First-principles data

At the evGW0@PBEsol level, Bi1 K1 Mg2 Na1 Sb1 (Aem2, #39) shows a calculated band gap of 0.94 eV. According to HISS, In1 Pb1 Pt10 (Pmmm, #47) has an average DOS within approximately ±0.4 eV of the Fermi level of 0.510 states/eV per atom.